Calculated properties

| Formula | System | Theory | Result |
|---|---|---|---|
| gaseous VOBr | name: bromooxovanadium | ωB97X-D3(BJ) | V-O distance 1.568 Å; V-Br distance 2.409 Å; Br-V-O angle 150 degrees |
| second intermediate along the pathway by which H3PO4 breaks the V–O bond of VO(OH)2-OVO(OH)2 (a cluster representing V2O5) in water | 3 further explicit waters, etchant at 1 mol/L, a path on which the metal first binds the new group; at this point: with the bond whole and a new group other than water on the metal | B3LYP-D4/C-PCM | V-O distance (bond to the leaving group) 2.027 Å |
| gaseous V(O)H2⁻ | triplet, anion of: dihydridooxovanadium | ωB97X-D3(BJ) | V-O distance 1.607 Å; V-H distance (center to ligand) 1.788 Å; H-V-H angle 122 degrees; H-V-O angle 119 degrees |
| the transition state in the aqueous cleavage of the V-O bond of VO(OH)2-OVO(OH)2 (a cluster model of V2O5) by OH⁻ | 3 further explicit waters, etchant at 1 mol/L, hydrolysis; at this point: V-O breaks | B3LYP-D4/C-PCM | V-O distance (bond to the leaving group) 2.522 Å; magnitude of the imaginary frequency 66 cm-1 |
| gaseous VOF⁻ | quartet, anion of: fluorooxovanadium | ωB97X-D3(BJ) | V-O distance 1.637 Å; V-F distance 1.877 Å; F-V-O angle 142 degrees |
| gaseous VOCl3⁺ | doublet, cation of: trichlorooxovanadium | ωB97X-D3(BJ) | V-O distance 1.515 Å; shortest V-Cl distance (center to ligand) 2.070 Å; longest V-Cl distance (center to ligand) 2.196 Å; smallest Cl-V-Cl angle 76 degrees; largest Cl-V-Cl angle 121 degrees; smallest Cl-V-O angle 111 degrees |
| gaseous V(O)H3⁻ | doublet, anion of: trihydridooxovanadium | ωB97X-D3(BJ) | V-O distance 1.584 Å; shortest V-H distance (center to ligand) 1.677 Å; longest V-H distance (center to ligand) 1.741 Å; smallest H-V-H angle 100 degrees; largest H-V-H angle 118 degrees; smallest H-V-O angle 104 degrees |